Calculated properties

## V₅B₆ [No. 65], iron incorporated on the vanadium sublattice (site 2 of 3), substitution level 1/20
r²SCAN results
substitution energy: 1.76 eV

## Y₂IrGa [No. 123], neutral iridium vacancy, 32-atom supercell
PBEsol results
mean outward shift of the defect site's first shell of neighbours: -0.012 Å
largest shift of a host atom: 0.048 Å

## ScIn₂CrO₆ [No. 146]
HSE06 results
net moment: 0.30 μB per atom

## V₂CS [No. 166]
SevenNet-l3i5 (machine-learned potential) results
remark: without LO-TO splitting
top optical phonon: 648 cm⁻¹

## Ca₂MnO₄ [No. 55]
r2SCAN+rVV10 results
remark: doubtful: it includes the strain energy of another functional's geometry
energy of formation: -2.83 eV per atom

## (10-10) Sc₃RhGa₃Si₂ surface [No. 189], 22.6 Å thick
HSE06 results
theoretical band gap: 0.00 eV

## Bi₂Si₂O₇ [No. 12]
r2SCAN+D3(BJ)-ATM results
volume: 13.7 Å³ per atom

## La3InSn3 [P-1], neutral In vacancy, 28-atom cell
HSE06 results
density of states within about 0.4 eV of the Fermi level: 0.572 states/eV per atom

## AlB₂P₃ [No. 25], gallium incorporated on the aluminum sublattice, substitution level 1/8
PET-MAD-S 1.6 (machine-learned potential) results
substitution energy: 0.09 eV

## (11-20) InAl₃P₃Sb surface [No. 160], 10.1 Å thick
HSE06 results
theoretical smallest direct gap: 1.507 eV

## (110) TiRu₂Pt₂Al₃ surface [No. 99], 4.4 Å thick
PBEsol results
work function: 4.77 eV

## La3Pd2Pt2Ga4 [Immm]
PBEsol results
mean distance from Pt to its 3 nearest neighbours: 2.537 Å

## (010) TeO₂ surface [No. 43], 10.6 Å thick
TM results
remark: doubtful: it includes the strain energy of another functional's geometry
surface energy: 0.53 J/m²

## La₃HfSb₅ [No. 193], neutral antimony-on-hafnium antisite, relative to the pure elements, supercell of 36 atoms
HSE06 results
remark: doubtful: it includes the strain energy of another functional's geometry
defect formation energy: 3.08 eV

## Pd₁₆AgAu [No. 12]
PET-MAD-S 1.6 (machine-learned potential) results
shear modulus (Hill average): 38.53 GPa
Young's modulus (Hill average): 107.0 GPa
highest zone-centre vibration of the computed cell: 211.9 cm⁻¹
energy of mixing from Pd8Au and Pd8Ag in the I4/mmm structure: 0.117 meV/atom
Poisson's ratio (Hill average): 0.389
longitudinal speed of sound in a polycrystal: 4.171 km/s

## (100) AuCuZn₂ surface [No. 59], 11.0 Å thick
r²SCAN results
mean distance to the nearest neighbour: 2.638 Å
distance between the film's outermost nuclei: 9.034 Å
shortest distance between two atoms: 2.616 Å